Ti2HgCl4 (space group C2/m), at 0.5 GPa | PET-OMAD-S+D3(BJ) (machine-learned potential) | softest optical mode frequency at q = 0 (negative if unstable) 17.38 1/cm
Rh3PtAl4 (space group Pmmm) | PBEsol | softest optical mode frequency at q = 0 (negative if unstable) 95.04 1/cm
Na3PO4 (space group I-42m) | r2SCAN | softest optical mode frequency at q = 0 (negative if unstable) 130.1 1/cm
In4BAs3Sb2 (space group R3m) | PBEsol | softest optical mode frequency at q = 0 (negative if unstable) 25.05 1/cm